First-principles data

With r2SCAN+U+rVV10, we obtain for a (10-10) slab of cesium nickel bromide (CsNiBr3) (No. 194) (top layer Cs, then Br) a specific surface energy of 0.21 J m⁻².
With r2SCAN+rVV10 with HSE06 band edges, we obtain for a vacancy on the In sublattice in magnesium indium aluminum telluride (MgInAlTe4) (No. 82) (growth conditions giving the lowest defect formation energy) (remark: further charges may be stable) a formation energy in the +1 charge state with the Fermi level at the valence band maximum of 0.91 eV, a formation energy in the 0 charge state with the Fermi level at the valence band maximum of 1.77 eV, a formation energy in the -1 charge state with the Fermi level at the valence band maximum of 2.82 eV, a formation energy in the -2 charge state with the Fermi level at the valence band maximum of 4.26 eV and a formation energy in the -3 charge state with the Fermi level at the valence band maximum of 6.06 eV.
With HSE, we obtain for a vacancy on the N sublattice in zinc-blende InN a (0/+) donor level above the valence band of 0.47 eV and a (0/+) donor level below the conduction band of 0.00 eV.
With r2SCAN+rVV10, we obtain for a neutral vacancy on the Cd sublattice in barium cadmium phosphide (BaCd2P2) (No. 164) (Cd-rich) a formation enthalpy of 2.39 eV.
Calculations on the H interstitial in wolframite-type MgWO4 (growth conditions giving the lowest defect formation energy) with r2SCAN with HSE06 band edges (remark: further charges may be stable) yield a formation energy with the Fermi level at midgap of -0.15 eV.
With r²SCAN, we obtain for As on Ge's site next to C on Ge's site in diamond-cubic Ge (Fd-3m) a (0/+) donor level above the valence band of 0.11 eV and a (-/0) acceptor level above the valence band of 0.39 eV.
With r²SCAN, we obtain for the (110) surface of Ta (Im-3m) (ending in Ta over Ta) a Δz of surface Ta (positive away from the slab center) of -0.10 Å.
With HSE, we obtain for Zn on Ga's site next to a vacancy of In in CuAu-I ordered InGaAs2 (P-4m2) (an ordered alloy) (remark: Zn_Ga–v_In(0) can rearrange into a lower defect; the host may rearrange around Zn_Ga–v_In(0); v_In can rearrange into a lower defect) a binding energy of the complex ((Zn(Ga)–V(In))^0 formed from Zn(Ga)^- + V(In)^0 + h⁺, isolated defects minus complex) of 1.00 eV.
With HSE, we obtain for the (11-20) surface of Sc2(CN2)3 (R-3c) (ending in CN4 over 2 C, from the bulk band edges) an EA of 3.14 eV.
With r2SCAN+rVV10, we obtain for CdPo(100) (No. 216) (top layer half a layer of Cd, then Po) a specific surface energy of 0.34 J m⁻².
Calculations on the (511) surface of La3Ni2O7 (Cmcm) (ending in 5 O over La6Ni4O4, from the bulk band edges) with r²SCAN yield a VBM depth below vacuum of 5.00 eV.
Calculations on a F-on-Se substitution in Mg2P2Se6 (No. 148) (growth conditions giving the lowest defect formation energy) with r2SCAN+rVV10 with HSE06 band edges yield a formation energy in the +1 charge state with the Fermi level at the valence band maximum of 1.07 eV, a formation energy in the 0 charge state with the Fermi level at the valence band maximum of 1.61 eV and a formation energy in the -1 charge state with the Fermi level at the valence band maximum of 2.51 eV.
Calculations on the Li interstitial in rhombohedral SbI3 with HSE (remark: further charges may be stable) yield a (0/+) donor level above the valence band of 2.22 eV and a (0/+) donor level below the conduction band of 0.39 eV.
Calculations on interstitial H in Mg3MoN4 (Pmn21) with HSE (remark: further charges may be stable) yield a (-/+) transition level above the valence band of 3.03 eV and a (-/+) transition level below the conduction band of 1.23 eV.
With r²SCAN, we obtain for a disordered solid solution of Cu2HgSiSe0.417S3.583 (No. 31) an enthalpy of formation of -0.48 eV per atom.
Calculations on a vacancy on the Sn sublattice in copper tin tungsten selenide (Cu6SnWSe8) (No. 216) with r2SCAN with HSE06 band edges yield a (+/2+) double donor level above the valence band of 0.54 eV and a (+/2+) double donor level below the conduction band of 0.51 eV.